First-principles data

- Hf3Pt2NiAl3 in P-62m, +0.8% uniaxial strain along [0001]: DFT (r2SCAN) average lateral strain -0.320 %